DFT results

HSE06 on r2SCAN geometries gives a Ga atom (neighbours O at 1.85, 1.87 and 1.91 Å; nearest metal Ga at 2.93 Å; 1.68 Å from the defect) with the most spin in its sphere at an O vacancy (charge +1; the missing O was bonded to 3 Ga; nearest metals Ga at 1.7 Å, Ga at 2.1 Å, Ga at 2.4 Å, Ga at 2.6 Å and Ga at 3.3 Å) in amorphous-phase Ga$_2$O$_3$ (remark: not checked against measurements; a learned potential made the glass; this method's Ga and In couplings were 30 to 70% too small in two measured radicals; the isotropic part lacks core polarization; this form is never the stable one in HSE06) an a$_{iso}$ for ⁶⁹Ga of 2944 MHz, a smallest-magnitude principal component of the ⁶⁹Ga HFC tensor of 2861 MHz, an intermediate-magnitude principal value of the ⁶⁹Ga hyperfine tensor of 2865 MHz and a principal ⁶⁹Ga HFCC (largest in magnitude) of 3107 MHz.
r²SCAN predicts that a Ga atom (neighbours O at 1.90, 1.93, 1.94, 1.98 and 1.98 Å; H at 2.11 Å; nearest metal Ga at 2.98 Å; 2.11 Å from the defect) at interstitial H (charge 0; as H on metal; nearest metals Zn at 1.7 Å, Ga at 2.1 Å, Ga at 2.6 Å, In at 2.9 Å and In at 3.3 Å) in amorphous InGaZnO$_4$ quenched at 3 K/ps (remark: a learned potential made the glass; the structure isn't a minimum in HSE06; this method's Ga and In couplings were 30 to 70% too small in two measured radicals; the isotropic part lacks core polarization; this form is never the stable one in HSE06) has an a$_{iso}$ for ⁶⁹Ga of -73.1 MHz, a smallest-magnitude principal component of the ⁶⁹Ga HFC tensor of -62.3 MHz, an intermediate-magnitude principal value of the ⁶⁹Ga hyperfine tensor of -78.1 MHz and a principal ⁶⁹Ga HFCC (largest in magnitude) of -78.7 MHz.
r²SCAN predicts that a Ga atom (neighbours O at 1.79, 1.82, 1.89 and 1.90 Å; nearest metal Ga at 2.89 Å; 4.72 Å from the defect) at an O vacancy (charge +1; the missing O was bonded to 3 Ga; nearest metals Ga at 1.6 Å, Ga at 2.7 Å, Ga at 2.8 Å, Ga at 3.1 Å and Ga at 3.4 Å) in a-Ga-Zn-O (cation ratio Ga:Zn = 5:1) (remark: not checked against measurements; a learned potential made the glass; this method's Ga and In couplings were 30 to 70% too small in two measured radicals; the isotropic part lacks core polarization; this form is never the stable one in HSE06) has an a$_{iso}$ for ⁶⁹Ga of 23.2 MHz, a smallest-magnitude principal component of the ⁶⁹Ga HFC tensor of 22.4 MHz, an intermediate-magnitude principal value of the ⁶⁹Ga hyperfine tensor of 22.7 MHz and a principal ⁶⁹Ga HFCC (largest in magnitude) of 24.5 MHz.